First-principles data

| crystal | case | functional | remark | result |
|---|---|---|---|---|
| the reaction SiH(CH3)2* → SiHCH3* + CH3* on Mo(110) | - | harmonic transition-state theory on r²SCAN+rVV10//rev-vdW-DF2 | the same calculation in rev-vdW-DF2 missed its lab check on barriers | 200 °C forward rate constant, log10(k/s⁻¹) 8.4; 300 °C forward rate constant, log10(k/s⁻¹) 9.2; 400 °C forward rate constant, log10(k/s⁻¹) 9.7; log10 of the reverse rate constant in s⁻¹ at 300 °C, per site at unit coverages 1.8 |
| reaction Ru(C6H6)(tmm)* → Ru(cyclo[CCHCHCHCHCH])(tmm)* + H* on Ru(0001) | tmm: trimethylenemethane | harmonic transition-state theory on rev-vdW-DF2 | this method missed its lab check on barriers | 200 °C forward rate constant, log10(k/s⁻¹) 6.6; 300 °C forward rate constant, log10(k/s⁻¹) 7.6; 400 °C forward rate constant, log10(k/s⁻¹) 8.3; log10 of the reverse rate constant in s⁻¹ at 300 °C, per site at unit coverages -20.9; log10 of the reactive sticking probability at 300 °C 0.0 |